crystal, space group, functional, atomic volume [Å^3/atom]
Tl2CuCdF6, I4/mmm, r2SCAN, 16